First-principles data

r²SCAN gives an In atom (bonded to 4 O; to 5 O without the defect; 2.45 Å from the defect) at an O vacancy (charge 0; the missing O was bonded to 2 In and 1 Ga; nearest metals In at 2.4 Å, In at 2.5 Å, Ga at 3.1 Å, Ga at 3.4 Å and In at 3.5 Å) in InGaZnO₄ in a low-density amorphous state at 5.24 g/cm³ (remark: such values missed their lab check, which had only other elements; a learned potential made the glass) a ¹¹⁵In C_Q of 333 MHz and a quadrupole asymmetry parameter η of 0.17.